Computed values

crystal; symmetry; system; functional; remark; result
the reaction Mo(N(CH3)2)2* → Mo(N(CH3)2)* + N(CH3)2* on Mo(321); -; -; harmonic transition-state theory on optB88-vdW//rev-vdW-DF2; the same calculation in rev-vdW-DF2 missed its lab check on barriers; "log10 of the forward rate constant in s⁻¹ at 200 °C 8.6; log10 of the forward rate constant in s⁻¹ at 300 °C 9.3; log10 of the forward rate constant in s⁻¹ at 400 °C 9.8; 300 °C reverse rate constant per site at unit coverages, log10(k/s⁻¹) 5.4"
loss of one H atom from adsorbed N₂H₄ to the Rh(111) surface, leaving NH₂NH* and H*, at a chlorine precoverage of 4.0 atoms per nm²; -; 1.01 nm² of surface per periodic cell; harmonic transition-state theory on optB88-vdW//rev-vdW-DF2; "the same calculation in rev-vdW-DF2 missed its lab check on clean surfaces' barriers; any barrier to entering the layer is left out"; log10 of the reactive sticking probability at 300 °C, assuming no blocking by the layer 0.0
HCl adsorbed on the fluorinated α-Al₂O₃(0001) surface with a bridging F density of 15.3 nm⁻²; -; adsorbed as the whole molecule, 0.73 per square nanometre; RPBE-D3//r²SCAN+rVV10; not checked against measurements; adsorption energy E_ads (negative = exothermic) -0.17 eV
OH-terminated α-cristobalite SiO₂(101) bearing 4.9 single Si–OH groups per square nanometer; -; "N atom (in a molecule with no bond to the surface; bonded to 2 C and Si; accepting an H bond from O) of intact adsorbed SiMe3(NMe2), surface coverage 0.61 nm⁻²"; HSE06 ΔSCF on r²SCAN+rVV10 geometries; not checked against measurements; N 1s core-level shift relative to N bonded to 2 C and one Si in gas-phase SiMe3(NMe2) 0.63 eV
a single Cu adatom on bare TaC(100); -; -; transition-state theory on RPBE with r²SCAN+rVV10's prefactor; the same calculation in r2SCAN+rVV10 missed its lab check on barriers; "per-path rate constant for hopping in the lowest-barrier direction at 25 °C 2.3e+10 s⁻¹; per-path rate constant for hopping in the lowest-barrier direction at 100 °C 5.5e+10 s⁻¹"
clean InN(0001) with N adatoms; -; reaction 2 N (adatoms) → N2(g) (desorption of a group V dimer) at two adatoms in neighbouring hollows (bare N and bare N), not counting the cost of moving one adatom there from the 2×2 pattern, 1.30 nm² cell; RPBE//r²SCAN+rVV10; "not checked against measurements; a spin crossing wasn't calculated"; "activation energy Ea 1.75 eV; Ea,rev (from adsorbed products) 4.94 eV"
amorphous Al₂O₃ layer between (110)-oriented tungsten electrodes with an additional 6.2 oxygen atoms per square nanometre; -; "W atom (bonded to 1 O at 2.04 Å and 10 W at 2.62 to 3.27 Å; bonded to the added O; 2.2 Å into the electrode from the electrode's outer plane) at interstitial O (3.3 Å into the electrode from the electrode's outer plane) in a stack"; r²SCAN ΔSCF; "atoms' shifts narrowly missed their lab check; one small model of the interface; the stack has a lower, rebuilt form"; W 4f chemical shift relative to the same atom in the absence of the defect 0.19 eV
vacancy-compensated Er-doped Hf₀.₅Zr₀.₅O₂ in the antipolar Pbca structure, 6.25% Er on cation sites, 1.56% V_O on O sites; -; zero pressure, one Hf₁₅Zr₁₅Er₂O₆₃ SQS; r²SCAN+rVV10; -; unit-cell volume per cation site 33.61 Å^3
third transition state in the aqueous cleavage of the Si-N bond of SiF3-NHSiH3 (a cluster model of silicon nitride) by acetic acid; -; "3 further explicit waters, etchant at 1 mol/L, associative path; at this point: H transfer"; ωB97M-V/SMD//B3LYP-D4; -; "Wiberg index of the scissile Si–N bond to the leaving group 0.62; central Si atomic charge (IAO) 1.99 e; IAO atomic charge on the departing N atom -1.08 e"
amorphous HfO₂ with a surface OH density of 6.7 nm⁻²; -; Al atom (bonded to 3 C, and to O of the surface) of intact adsorbed AlMe3, surface coverage 0.84 nm⁻²; HSE06 ΔSCF on r²SCAN+rVV10 geometries; "not checked against measurements; one small patch, and a learned potential made the glass; a bond of the surface opens"; Al 2p3/2 binding energy shift relative to Al bonded to 3 C in gas-phase trimethylaluminum -2.16 eV
gaseous ZrMeF2; -; name: difluoro(methyl)zirconium; B2GP-PLYP-D3(BJ)//ωB97X-D3(BJ); not checked against measurements; "first vertical ionization energy 7.60 eV; adiabatic ionization potential 7.29 eV; electron affinity (vertical) 0.75 eV; adiabatic EA 0.83 eV; negative-ion vertical detachment energy 0.85 eV"
aqueous conversion of [HfF4(H2O)2] (octahedral, singlet) to [HfF4(H2O)3] (capped trigonal prismatic, singlet); -; reaction balanced with liquid water; ωB97M-V/SMD//B3LYP-D4 with no outer waters; not checked against measurements; standard free energy change ΔG° at 25 °C 15.5 kJ/mol
amorphous phase of In-Ga-Zn-O with 1:3:2 cation stoichiometry; -; "In atom (with a share of the trapped electrons; neighbours O at 2.08, 2.15, 2.24 and 2.64 Å; nearest metal Ga at 2.57 Å; 3.81 Å from the defect) at interstitial H (charge -1; as a hydroxyl; nearest metals Zn at 2.4 Å, Zn at 2.5 Å, Zn at 2.8 Å, In at 2.9 Å and Ga at 2.9 Å)"; DFT-r2SCAN; "not checked against measurements; a learned potential made the glass; metals trap two of the electrons, and in HSE06 such forms are almost never as stable as charge +1; without the cell's charged background, about 0.2 eV higher per unit of positive charge; with the core hole its sign may differ"; "initial-state In 1s binding energy relative to the average for indium in the defect-free film 0.18 eV; In 1s BE shift (initial state only, same atom, defective minus pristine) -0.15 eV"
hafnium metal; P6₃/mmc; solute Cu atoms; RPBE on r²SCAN geometries; "the same calculation in r2SCAN missed its lab check; this route is in doubt"; equilibrium activation enthalpy of interstitial diffusion, with its most stable site as the zero of energy 2.11 eV
Si dangling bond (backed by three O) near the interface of nitrided SiO2 on Si0.75Ge0.25(110) strained to Si; -; in the amorphous SiO₂, 6.1 Å away from interface 1; DFT-HSE06; "one site in one model; this method missed its lab check"; isotropic hyperfine coupling constant A_iso of the 29Si nucleus with the most spin density, charge state 0 -1088.1 MHz
gas-phase bond fission of TaHCl yielding TaCl + H; -; -; B2GP-PLYP-D3(BJ)//ωB97X-D3(BJ); "not checked against measurements; includes a large, rough spin-orbit shift; a ground state's spin is unsure; spin-contaminated"; bond dissociation energy at 0 K 2.83 eV